Calculations on diffusion of interstitial zinc in cubic AlAs (path: the lowest for long-range travel, charge +2) with DFT (PBEsol) (remark: not checked against measurements) yield a migration barrier of 0.54 eV, a ΔV<sub>m</sub> (> 0 if the migration barrier rises under compression) of 0.8 Å^3, a ∂E<sub>m</sub>/∂ε<sub>biax</sub> in the (001) plane, tensile strain positive of -4 meV/%, a (∂E<sub>m</sub>/∂ε)_min over orientations, uniaxial stress along [110], tension positive of -6 meV/% and a highest change in migration barrier per unit tensile strain over all orientations, uniaxial stress along [110] of 2 meV/%.
Calculations on diffusion of the pair of substitutional O and a vacancy on N sites along the Σ17 (410)[001] symmetric tilt grain boundary in rock-salt TiN with DFT (PBEsol) (remark: not checked against measurements) yield a migration barrier E<sub>m</sub>, [001] direction of 2.66 eV, a migration barrier E<sub>m</sub>, [1-40] direction of 3.12 eV, a lowest activation energy for migration along the boundary minus that in the bulk of -0.70 eV and a migration barrier in the easiest direction minus the bulk's, plus the segregation energy of -1.03 eV.
With DFT (PBEsol), we obtain for diffusion of interstitial sulfur in theta-Al<sub>2</sub>O<sub>3</sub> (path: the lowest for long-range travel along one line, charge -2) (remark: not checked against measurements) a migration barrier of 1.58 eV, a ΔV<sub>m</sub> (> 0 if the migration barrier rises under compression) of 2.7 Å^3, a ∂E<sub>m</sub>/∂ε<sub>biax</sub> in the (001) plane, tensile strain positive of -198 meV/% and a strain derivative of the migration barrier for uniaxial stress along [100] (tensile strain positive) of -174 meV/%.
With optB86b-vdW on r2SCAN geometries, we obtain for diffusion of interstitial palladium in tetragonal Ta in P4<sub>2</sub>/mnm (remark: not checked against measurements; activation energies built on it missed their lab check) an activation energy for migration in three dimensions of 1.08 eV.
Calculations on gold diffusion by exchange with a vacancy in hexagonal VN in P-6m2 (on the N sublattice, in a pair with one N vacancy) with optB86b-vdW on r2SCAN geometries (remark: not checked against measurements; an upper bound; activation energies built on it missed their lab check) yield an E<sub>m</sub> in the (001) plane of 3.62 eV, an E<sub>m</sub> (3D), upper bound of 3.68 eV and a maximum saddle-point energy of the dopant-moving jumps, with the lowest dopant–vacancy pair as zero of 1.65 eV.
With optB86b-vdW on r2SCAN geometries, we obtain for diffusion of interstitial cadmium in hexagonal NbN in P-6m2 (remark: not checked against measurements; a lower, disordered structure isn't counted) an E<sub>m</sub> in the (001) plane of 1.93 eV, an activation energy for migration in three dimensions of 2.58 eV, a solution energy at the highest saddle point, relative to bulk Cd of 15.67 eV, a ΔE (true interstitial − most stable form, on a host atom's site) of 0.98 eV and an interstitial migration energy E<sub>m</sub> along a path that never takes a substitutional site of 1.60 eV.
Calculations on Na migration by the interstitial mechanism in Mo3Si in Pm-3n with RPBE on r2SCAN geometries (remark: not checked against measurements) yield an activation energy for migration in three dimensions of 0.51 eV and a solution energy at the highest saddle point, relative to bulk Na of 9.94 eV.
Calculations on diffusion of the pair of substitutional Zn and a vacancy on Al sites in bulk L12 Al3Sc with RPBE (remark: not checked against measurements) yield a migration energy of 0.93 eV.
With RPBE, we obtain for diffusion of the pair of substitutional S and a vacancy on Si sites in bulk NiSi2 (remark: the same calculation in r2SCAN missed its lab check) a migration energy of 1.36 eV.
Calculations on Be migration by the vacancy mechanism in BN in F-43m (path: the lowest for long-range travel, on B's site, paired with a vacancy of B, charge -4) with hybrid DFT (HSE06) (remark: the pair may not be bound; not checked against measurements) yield a migration barrier of 3.55 eV, a ΔV<sub>m</sub> (> 0 if the migration barrier rises under compression) of 0.8 Å^3, a strain derivative of the migration barrier for biaxial strain in the (001) plane (tensile positive), minimum over orientations of -145 meV/%, a rate of change of the diffusion barrier with equibiaxial tensile strain in the (001) plane, highest value over orientations of 134 meV/%, a (∂E<sub>m</sub>/∂ε)_min over orientations, uniaxial stress along [110], tension positive of -98 meV/% and a highest change in migration barrier per unit tensile strain over all orientations, uniaxial stress along [110] of 77 meV/%.
Calculations on diffusion of the pair of substitutional Cl and a vacancy on Al sites along the Σ5 (310)[001] symmetric tilt grain boundary in θ-CuAl2 with DFT (r2SCAN) (remark: not checked against measurements) yield a migration barrier E<sub>m</sub>, [001] direction of 1.51 eV.
Calculations on beryllium diffusion by exchange with a vacancy in cubic TaC in Fm-3m (on the C sublattice, in a pair with one C vacancy) with PBEsol on r2SCAN geometries (remark: not checked against measurements; activation energies built on it missed their lab check) yield an activation energy for migration in three dimensions of 2.71 eV and a maximum saddle-point energy of the dopant-moving jumps, with the lowest dopant–vacancy pair as zero of 2.65 eV.